First-principles data

At the GGA-PBEsol level, a neutral W vacancy in trigonal WMoSSe3 in P3m1 (under -2% of biaxial strain in the (0001) plane, 24-atom cell) (remark: doubtful: the moment doesn't fit the electron count, so bands are partly filled on this k-mesh) shows a net spin magnetic moment per cell of 1.143 μ_B and a maximum spin magnetic moment on a single atom of 0.213 μ_B.